Simulation summary

[r2SCAN+rVV10//rev-vdW-DF2] reaction MoHCp(CO)3* → MoCp(CO)3* + H* on Mo(110) precovered with 1.7 (Cp) per nm², supercell area of 1.75 nm² (remark: the same calculation in rev-vdW-DF2 missed its lab check on clean surfaces' barriers; the clean surface's value is doubtful): change in transition-state energy from the clean surface, with both energies relative to the gas = -0.22 eV
[r2SCAN] amorphous In-Ga-Zn oxide (In:Ga:Zn = 1:3:6), Zn atom (bonded to 4 O; 3.93 Å from the defect) at interstitial H (charge -1; as a hydroxyl; nearest metals Zn at 2.6 Å, Zn at 2.7 Å, Zn at 2.9 Å, Ga at 3.0 Å and In at 3.2 Å) (remark: not checked against measurements; a learned potential made the glass; it may ionize in a larger cell; metals trap two of the electrons, and in HSE06 such forms are almost never as stable as charge +1; without the cell's charged background, about 0.2 eV higher per unit of positive charge; with the core hole its sign may differ): ΔEB(Zn 1s, initial state) with respect to the pristine-film Zn average = -0.02 eV, initial-state Zn 1s core-level binding energy shift relative to the same atom in the defect-free structure = 0.05 eV
[HSE06-D3(BJ)//r2SCAN+rVV10] amorphous Si3N4 surface terminated with 4.3 NH2 and 4.3 NH per nm², etch step (*N)3SiF + HF(g) → (*N)2SiF2 + *NH (HF breaking the Si-N back bond, with a neighbouring group of the surface as the proton's relay), fourfold-coordinated Si, initially 1.61 Å from F and 1.74/1.74/1.75 Å from its N neighbors, 1.74 Å bond dissociates, 1.16 nm² simulation cell (remark: r2SCAN+rVV10 missed its lab check on barriers; a higher saddle may lie on the way; its edge-sharing tetrahedra may be unusually reactive; one patch of a glass that a learned potential made; one site of one small amorphous model; the saddle covers only a later part of the step; the saddle covers only part of the step; the surface is metastable, as it has a lower form): reverse activation energy = 2.25 eV
[r2SCAN ΔSCF] HfZrO4 (Pc, monoclinic), (Sr_Hf–V_O) defect complex, polar orthorhombic phase, Hf and Zr in alternate (001) planes, charge 0, on the O site with 2 Hf at 2.04 to 2.13 Å and 1 Zr at 2.17 Å, atom: Zr with 6 O at 2.01 to 2.18 Å, 2.4 Å from the defect (remark: such values missed their lab check, which had only other elements): Zr 3d binding energy shift with respect to the pristine bulk = 0.02 eV, initial-state term of ΔEB(Zr 3d) (defective minus perfect crystal) = 0.03 eV, ΔEB(Zr 3d) due to final-state effects (vs. the pristine host) = -0.01 eV
[r2SCAN+rVV10] (111) surface of germanium with every outermost atom terminated by a single hydrogen atom, etch step (*Ge)Si(OH)3 + HCl(g) → *GeH + SiCl(OH)3(g) (HCl breaking the last Si-Ge back bond), cell area 1.25 nm² (remark: this method missed its lab check on barriers): E(TS) − E(adsorbed reactants) = 1.13 eV, ΔETS vs. isolated reactants = 0.75 eV, transition-state energy relative to the adsorbed products = 1.65 eV
[r2SCAN+rVV10//rev-vdW-DF2] SiH2Cl on PF3-precovered (2.9 nm⁻²) Ni-terminated δ-Ni2Si(100), b<a<c, supercell area of 1.05 nm² (remark: the same calculation in rev-vdW-DF2 missed its lab check on clean surfaces; the layer rearranges into a higher form than its reference, and a lower one may exist): formation energy relative to SiH4(g), HCl(g) and H2(g) = -2.72 eV, coverage-induced change in adsorption energy from the clean surface (positive if weaker) = 0.34 eV
[r2SCAN+rVV10] bilayer of GaSe-type GaInS2 (S-In-Ga-S from the bottom) on SnS2 sliding from AbC AccA to AbC BaaB stacking, stacking written from the bottom layer up, anion sites capitalized, lattice mismatch fully accommodated by strain (remark: not checked against measurements; the shear stress is rough): ideal interlayer shear strength for sliding from AbC AccA stacking = 322 MPa
[r2SCAN with a full core hole] a-GaZnO (Ga:Zn = 1:1), mean spectrum of 8 random O atoms, pristine structure from quench run 4, 1 eV line broadening, absolute energy scale set by the measured peak of ZnO (remark: such values missed their lab check; a learned potential made the glass): O K-edge absorption onset at a cross section of 0.25 Mb = 532.42 eV, centroid energy of the O K-edge absorption spectrum between 528 and 548 eV = 538.79 eV, energy position E_max of the only O K-edge XAS maximum = 534.9 eV
[r2SCAN+rVV10 on rescaled rev-vdW-DF2 geometries] interstitial B atom beneath the Al3Ti(110) surface with Al termination, B: 1.4 at./nm², strongest-binding site ≤ 2.15 Å deep (remark: the same calculation in rev-vdW-DF2 missed its lab check on pure metals): absorption energy of B relative to BH3(g) − 3/2 H2(g) (negative = exothermic) = -0.40 eV, ΔE vs. B(ads) = -0.77 eV
[optB88-vdW//rev-vdW-DF2] reaction Rh(acac)(cod)* + H* → Rh(cod)* + Hacac* on Rh(111) precovered with 5.1 H per nm², 1.57 nm² cell, Hacac: acetylacetone (enol), acac: acetylacetonate, cod: 1,5-cyclooctadiene (remark: the same calculation in rev-vdW-DF2 missed its lab check on clean surfaces' barriers; a lower path, on which other bonds change too, may exist): reaction barrier referenced to the separately adsorbed reactants = 1.26 eV
[RPBE on r2SCAN geometries] trigonal Ta2N (P-31m, trigonal), Hf diffusing by the vacancy mechanism, at a Ta lattice site with a paired Ta vacancy, rich limits bounded by the pure elements or by spontaneously forming vacancies, no competing compounds included (remark: the same calculation in r2SCAN missed its lab check; diffusion in real samples may be far faster): Ta-rich activation energy for diffusion via equilibrium vacancies = 5.70 eV, N-rich activation energy for diffusion via equilibrium vacancies = 4.53 eV
[LAK on r2SCAN geometries] a-InGaO (In:Ga = 1:1), O atom (bonded to 3 Ga; to 1 In and 2 Ga without the defect; 2.65 Å from the defect) at interstitial H (charge -1; as H on metal; nearest metals In at 1.7 Å, Ga at 2.7 Å, In at 2.8 Å, Ga at 2.8 Å and Ga at 3.4 Å) (remark: such values missed their lab check; a learned potential made the glass; usually not the lowest form at this charge; the sign means little, as η is near 1): ¹⁷O quadrupolar coupling constant C_Q = -4.29 MHz
[rev-vdW-DF2//r2SCAN+rVV10] otherwise clean AlN(10-10), reaction In(CH3)2* + H* → InCH3* + CH4(g) (elimination from an adsorbed fragment; the group's CH3 leaves with the other site's H) at two bonded surface atoms (Al-H and N-In(CH3)2), 1.23 nm² cell (remark: not checked against measurements; a higher saddle may lie on the way; the forward barrier counts from a state in which a bond has already changed; the saddle covers only a later part of the step; the surface rearranged as it relaxed): forward energy barrier from the beginning of the minimum-energy path = 1.27 eV
[PBEsol] S diffusion in bulk hcp Ru (remark: the same calculation in r2SCAN missed its lab check): migration energy of the S–vacancy pair on Ru sites = 1.60 eV, migration barrier of the S interstitial or interstitialcy = 0.99 eV
[PBEsol] Al substituting for Cu at the Σ5 (310)[001] symmetric tilt grain boundary in fcc Cu, one Al atom per 0.20 nm² of boundary, pulled along its normal at 0 K with the lateral lattice held, 40-site bicrystal 3.6 Å across at its narrowest with boundaries 12 Å apart (remark: not checked against measurements; usually a few % past an instability): theoretical tensile strength from the maximum of the normal stress–strain curve = 20.2 GPa
[LAK with a full core hole on r2SCAN geometries] amorphous mixed oxide of indium, gallium and zinc in the atomic proportions 1:3:2, O atom (neighbours Ga at 1.80 Å (which has 5 O), Zn at 2.00 Å (5 O), In at 2.12 Å (5 O); 3.04 Å from the defect) at an O vacancy (charge +2; the missing O was bonded to 2 Ga and 1 Zn; nearest metals Ga at 1.9 Å, Zn at 2.1 Å, Ga at 2.6 Å, Ga at 3.2 Å and Zn at 3.3 Å) (remark: such values missed their lab check; a learned potential made the glass): defect-induced shift of the same atom's O K-edge onset = -1.03 eV, defect-induced shift of the same atom's O K-edge absorption centroid = 0.03 eV
[HSE06//r2SCAN+rVV10] initially bare diamond(100), with symmetric dimers (2×1), after adsorbing 4.0 HCl per nm², reaction HCl(g) → HCl(surface, split or whole), 1.01 nm² supercell (remark: r2SCAN+rVV10 missed its lab check on metals; r2SCAN+rVV10's magnetism here may be an artefact): ΔEr averaged over coverage from 0 to this value = -3.27 eV, average reaction energy from 1.0 per nm² to this coverage = -3.28 eV
[r2SCAN] α-quartz SiO2 (P3_221, trigonal), (N_O–Li_i) defect complex, most stable geometry for each charge state (remark: the supercell may bias an open shell's anisotropy; not checked against measurements): gradient of formation energy against tensile biaxial strain, (001) plane, charge +1, p-type limit (EF at VBM) = -37 meV/%, dE_f/dε for uniaxial stress ∥ [100] (ε > 0 in tension, q = +1, EF = E_VBM, min. over orientations) = -28 meV/%, upper limit over orientations of the formation energy vs. tensile strain slope, uniaxial stress along [100], charge +1, Fermi energy at the valence band edge = -7 meV/%
[harmonic transition-state theory on rev-vdW-DF2] elementary step MoOCl4* → MoOCl3* + Cl* on the Si termination of tetragonal MoSi2(112) at 5.6 nm⁻² I precoverage, supercell area of 1.24 nm² (remark: this method missed its lab check on clean surfaces' barriers; the surface itself rearranges; the layer rearranges into a higher form than its reference, and a lower one may exist; the search may have missed a lower arrangement of the layer; may be too fast, as any rise to the separated fragments isn't counted): lg(k_fwd/s⁻¹) at 200 °C = 9.9, lg(k_fwd/s⁻¹) at 300 °C = 10.4, lg(k_fwd/s⁻¹) at 400 °C = 10.8
[LAK on r2SCAN geometries] a-GaZnO (Ga:Zn = 1:5), Zn atom (bonded to 3 O; to 5 O without the defect; 3.60 Å from the defect) at an O vacancy holding one H (charge +1; as H on metal; the missing O was bonded to 2 Ga and 1 Zn; nearest metals Ga at 1.7 Å, Zn at 2.0 Å, Ga at 2.9 Å, Zn at 3.1 Å and Ga at 3.4 Å) (remark: such values missed their lab check; a learned potential made the glass; the sign means little, as η is near 1): ⁶⁷Zn quadrupolar coupling constant C_Q = -45.8 MHz
[HSE06] O vacancy with added H and F near the interface of Al2O3 on GaN(0001), a-Al2O3/GaN(0001) Ga-face, interface 1, 0.8 Å into the a-Al2O3 (remark: one site in one model; a metastable level; this method missed its lab check): trap energy ET − EV for the +1/0 transition, with respect to the GaN valence band = 1.44 eV
[DD-PBE0 on HSE06 geometries] zinc-blende SiGe (F-43m), Sn on Ge's site next to interstitial H, an ordered alloy, charge 0, spin 1/2, about C3v symmetry, nucleus: Ge with 4 Si at 2.39 to 2.41 Å and 1 H at 2.74 Å, 3.88 Å from the atom with the most spin, mean of 3 alike (remark: this charge is never the stable one; sensitive to the k-mesh; rough, as it's sensitive to the k-mesh; the isotropic part lacks core polarization): isotropic hyperfine coupling A_iso of the ⁷³Ge nucleus = -8.45 MHz, uniaxial part (A∥ − A_iso)/2 of the Ge-73 hyperfine tensor = -1.55 MHz
[DD-PBE0 + transition-state theory with r2SCAN prefactors] one H sitting in an O vacancy of amorphous Ga-Zn oxide having Ga:Zn = 2:1, averaged across sites (remark: a learned potential made the glass; not checked against measurements): log10 k_hop(100 °C) in s⁻¹, minimum-Ea H migration between metal cations, defect charge +1 = -12.7, log10 k_hop(400 °C) in s⁻¹, minimum-Ea H migration between metal cations, defect charge +1 = -1.1
[ωB97M-V//ωB97X-D3(BJ)] gas-phase protolysis SiCl(CH3)3 + CH3C(O)OH → Si(CH3)3(OC(CH3)(O)) + HCl: enthalpy change from reactants to products at 298 K = 5.2 kJ mol⁻¹, reaction Gibbs free energy (T = 100 °C, p = 1 bar) = 13.0 kJ mol⁻¹, reaction Gibbs free energy (T = 200 °C, p = 1 bar) = 15.4 kJ mol⁻¹, reaction Gibbs free energy (T = 300 °C, p = 1 bar) = 17.8 kJ mol⁻¹, reaction Gibbs free energy (T = 400 °C, p = 1 bar) = 20.2 kJ mol⁻¹
[PBEsol] Br at the coincidence-site interface formed by joining Cu(111) to Ru(0001), one solute per 0.72 nm² of interface, lattice-matched at 13:12 surface cells with a 16.1° twist, mismatch strain of -2.7% and -2.7% taken up by Ru (remark: the same calculation in r2SCAN missed its lab check; an idealized interface, with no sites tried inside the Ru; the conductor would break within itself first): free-surface minus interface segregation energy per solute atom (Rice-Wang, negative = embrittling), with the solute on the Ru fracture surface = -3.82 eV
[r2SCAN+rVV10 on rescaled r2SCAN geometries] Nb4N3 (I4/mmm), B trapped at a vacancy of N, the lowest of the inequivalent N sites, B next to 6 Nb (remark: not checked against measurements; includes the vacancy's move to another kind of site; a site further from the vacancy may bind it more): binding energy of interstitial boron to the vacancy excluding ZPE (positive for attraction) = -0.01 eV, zero-point-corrected vacancy binding energy E_bind of interstitial B (ZPE from r2SCAN, positive when binding is favorable) = -0.01 eV
[transition-state theory on r2SCAN+rVV10] isolated Cr adatom at a close-packed step edge of Pt(100) (remark: this method missed its lab check on barriers): hop frequency per pathway along the bottom of the step at 25 °C = 1100 s⁻¹, hop frequency per pathway along the bottom of the step at 100 °C = 94000 s⁻¹, hop frequency per pathway along the bottom of the step at 250 °C = 1.6e+07 s⁻¹, hop frequency per pathway along the bottom of the step at 400 °C = 2.7e+08 s⁻¹
[RPBE on r2SCAN geometries] interstitial Mg in amorphous Ni60Nb40, seeded in the largest open-volume sites and relaxed, site-averaged (remark: not checked against measurements; a learned potential made the glass; other atoms move most in some hops): E_sol at the saddle point of the easiest hop, referenced to bulk Mg = 2.52 eV
[PBEsol on HSE06 geometries] 3C-GaP, Hg_Ga center, charge 0, spin 1/2, about Cs symmetry, nucleus: P with 4 Ga at 2.36 to 2.37 Å, 3.76 Å from the atom with the most spin, mean of 2 alike (remark: probably depends on the cell's size; sensitive to the k-mesh; the isotropic part lacks core polarization; in a test radical the isotropic part was over 25% off the all-electron value): isotropic component of the phosphorus-31 hyperfine tensor = 12.8 MHz, ³¹P anisotropic hyperfine coupling constant b (A∥ = a + 2b) = 13.5 MHz
[r2SCAN-D4//ωB97X-D3(BJ)] gas-phase dissociative electron attachment e⁻ + V(NtBu)H3 → V(NtBu)H2⁻ + H (remark: not checked against measurements): thermochemical threshold Eth(0 K) = 1.02 eV
[r2SCAN] a-InZnO (In:Zn = 2:1), O atom (bonded to 2 In and 1 Zn; to 3 In and 1 Zn without the defect; 1.89 Å from the defect) at an O vacancy (charge +2; the missing O was bonded to 2 In and 1 Zn; nearest metals In at 2.1 Å, Zn at 2.4 Å, In at 3.0 Å, Zn at 3.0 Å and In at 3.2 Å) (remark: not checked against measurements; a learned potential made the glass; includes a lasting rearrangement of the glass; without the cell's charged background, about 0.2 eV higher per unit of positive charge; with the core hole its sign may differ): ΔEB(O 1s, initial state) with respect to the pristine-film O average = -0.01 eV, initial-state O 1s core-level binding energy shift relative to the same atom in the defect-free structure = -0.16 eV
[r2SCAN molecular dynamics] chlorinated α-Al2O3(0001), with 5.1 terminal Cl and 5.1 bridging OH per nm², recoil ejection of OH from the surface, single 10.66 eV recoil event, entire OH fragment knocked perpendicularly away from the surface, initially held by 3 O–Al bonds with its O atom 2.63 Å lower than the highest atom, lateral cell area 1.37 nm², 0 K: magnetic moment summed over the atomic spheres of the OH at 63.67 fs = 0.77 μ_B, magnetic moment summed over the atomic spheres of the OH at 78.91 fs = 0.77 μ_B, magnetic moment summed over the atomic spheres of the OH at 94.5 fs = 0.73 μ_B